formula, space group, case, method, remark, result
W2Mo5, C2/m, -, EAM (force field), without LO-TO splitting, top optical phonon 265 cm⁻¹
orthorhombic Na₃Ag₂Cl₅ (sodium silver chloride), "Immm, No. 71", "neutral Naᵢ, supercell size: 30 atoms", PBEsol, -, largest shift of a host atom 3.397 Å
tetragonal Zr-Al compound ZrAl, "P4/mmm, No. 123", -, EAM (force field), -, volume 20.9 Å³ per atom
trigonal SrGeTeS₆, "P312, No. 149", "(11-20) face, 9.5 Å thick", PBEsol, doubtful: it includes the strain energy of another functional's geometry, surface energy -0.10 J/m²